monoclinic zirconium oxide (P2$_{1}$/c), C$_\text{O}$-Nb$_\text{Zr}$ complex, charge -2, spin 1/2, on the O site with 4 Zr at a mean 2.21 Å, about C1 symmetry, nucleus: Zr with 7 O at 2.06 to 2.27 Å, 3.46 Å from the atom with the most spin by PBEsol on HSE06 geometries (remark: hardly checked against measurements for such a metal; the isotropic part lacks core polarization) → axial ⁹¹Zr hyperfine coupling b (A∥ = a + 2b) 0.03 MHz
ordered Hf$_{0.5}$Zr$_{0.5}$O$_{2}$ (Pc), Sr$_\text{Hf}$-Ta$_\text{Hf}$ complex, polar orthorhombic phase, Hf and Zr in alternate (001) planes, charge -2, spin 1/2, about C1 symmetry, nucleus: Zr with 7 O at 2.07 to 2.23 Å, 3.44 Å from the atom with the most spin by DD-PBE0 on HSE06 geometries (remark: hardly checked against measurements for such a metal; the isotropic part lacks core polarization) → axial ⁹¹Zr hyperfine coupling b (A∥ = a + 2b) -0.63 MHz
zircon-type ZrSiO$_{4}$, N$_\text{O}$-V$_\text{O}$ complex, charge +2, spin 1/2, about Cs symmetry, nucleus: Zr with 6 O at 2.01 to 2.22 Å and 1 N at 2.28 Å, 2.28 Å from the atom with the most spin by HSE06 hybrid DFT (remark: the isotropic part lacks core polarization) → axial ⁹¹Zr hyperfine coupling b (A∥ = a + 2b) 0.72 MHz
baddeleyite-type hafnium dioxide, Sn$_\text{Hf}$-Zr$_\text{Hf}$ complex, charge -1, spin 1/2, about C1 symmetry, nucleus: Zr with 7 O at 2.02 to 2.27 Å, part of the defect, 3.87 Å from the atom with the most spin by r²SCAN on HSE06 geometries (remark: this charge is never the stable one; the isotropic part lacks core polarization; in a test radical the isotropic part was over 25% off the all-electron value) → axial ⁹¹Zr hyperfine coupling b (A∥ = a + 2b) -0.93 MHz